* Mo₃InS₃ (P6₃/m), (0001) surface, d_slab = 6.6 Å: SCAN+rVV10 (remark: doubtful) work function 4.59 eV